crystal & space group & case & theory & remark & result \\
\hline
tetragonal Pb$_{2}$HfSnO$_{6}$ & P4/mmm, #123 & - & MACE-MPA-0 (machine-learned potential) & - & mean atomic volume 14.1 Å^3/atom \\
triclinic C$_{16}$H$_{4}$F$_{10}$N$_{4}$ & P$\bar{1}$, #2 & - & rVV10 & doubtful & m$_{h}$* (harmonic average over directions) 2.795 m0 \\
monoclinic K$_{4}$ThS$_{4}$ & C2/m, #12 & - & SevenNet-l3i5+D3(BJ) (machine-learned potential) & - & mean atomic volume 31.9 Å^3/atom \\
rhombohedral InGeTe$_{3}$ & R$\bar{3}$, #148 & ε$_{biax}$ = -1.5% in the (0001) plane & PBEsol0 & - & theoretical direct band gap 1.823 eV \\